Calculated properties

Formula; Space group; System; Theory; Remark; Result
Zr3W3Sb4Te10 (21-31) surface; R3m; -; r²SCAN+rVV10; may be polar; surface energy 0.9 J/m²
In8SnO8; Fm-3m; -; DFT (r2SCAN); -; formation energy -1.3 eV per atom
MgZn2N2; P-3m1; -; DFT (r2SCAN); -; lattice thermal conductivity in its best direction at 300 K by the Boltzmann equation in r2SCAN 3.77 W/(m K)
Ba3TeO6; Cc; -; DFT (r2SCAN); -; "shear modulus 38 GPa; Young's modulus 100 GPa"
NaCaPbInSe4; Imma; -; a learned potential, harmonic, on a structure that the potential relaxed and DFT didn't; -; "lowest optical phonon at Γ (negative if imaginary) by a learned potential 15 cm⁻¹; highest phonon at Γ without the LO shift by a learned potential 234 cm⁻¹; lowest phonon among the waves that double the cell (negative if imaginary) by a learned potential -50 cm⁻¹; most imaginary phonon (negative, or 0 if there is none) by a learned potential -50 cm⁻¹; top of the phonon spectrum by a learned potential 250 cm⁻¹"
Li2VO3; C2/c; -; r²SCAN+U; the magnetic order is undecided; "largest atomic moment 0.73 μB; magnetisation 0.19 T; lead of parallel spins over the best other order 0.0 meV per magnetic atom"
Y4SbTe3; Pm-3m; -; DFT (r2SCAN); -; resistivity at 300 K of a square wire 8 nm wide in r2SCAN 46.5 μΩ cm
CaBeAlSiSb; P3m1; -; DFT (r2SCAN); -; volume 22 Å³ per atom
TmCuZnS3; R3m; -; r²SCAN+rVV10; -; volume 19 Å³ per atom
CaCdSnP2; R-3m; -; DFT (r2SCAN); -; volume 24 Å³ per atom
Ge3P4 (110) surface; P-43m; -; DFT (r2SCAN); -; surface energy 0.8 J/m²
Ag2ZnGeTe4; I-4; temperature: 300; r²SCAN+rVV10; -; lattice thermal conductivity along c at 300 K by the Boltzmann equation in r2SCAN 1.25 W/(m K)
TiOS; I4/m; -; r²SCAN+rVV10; -; "shear modulus 50 GPa; Young's modulus 128 GPa"
NiRh3O6; R3; double counting: fixed, bands: r2scan, kelvin: 600; r²SCAN+DMFT at 600 K with a fixed double counting, paramagnetic, with an assumed rate for phonons; -; paramagnet's resistivity at 600 K by DMFT 502 μΩ cm
NbRe5Te8; P1; temperature: 600, bands: hse06, carriers: holes, doping: 19; strained cells' levels (r²SCAN, without spin-orbit coupling); -; holes' deformation potential 1.8 eV
Cu3TiTa3O11; Cc; -; DFT (r2SCAN); -; "shear modulus 67 GPa; Young's modulus 181 GPa"
SbSi3Te6; R-3; -; HSE06+D3; -; volume 30 Å³ per atom
TiBeB; Imma; -; DFT (r2SCAN); -; formation energy -0.6 eV per atom
YZnSi; P63/mmc; -; Meep, on r²SCAN; -; "wire-grid extinction ratio at 365 nm 28.3 dB; wire-grid transmittance at 365 nm 65 %"
Tl2Au4S3 (101) surface; Pmmn; -; DFT (r2SCAN); -; ionization energy 5.2 eV
Tl2AgGa3Al4S12; P21; -; hybrid DFT (HSE06); -; calculated band gap 3.7 eV
SrMgSnO4; Pmc21; -; hybrid DFT (HSE06); -; "calculated least direct gap 4.48 eV; calculated band gap with spin-orbit coupling 4.43 eV"
CdI; P-3m1; -; DD-RSH-CAM with spin-orbit coupling; -; calculated excess of the least direct gap over the band gap by DD-RSH-CAM 0.00 eV
PbPdO2; I4/mmm; -; DFT (r2SCAN); -; magnetic moment 0.0 μB per atom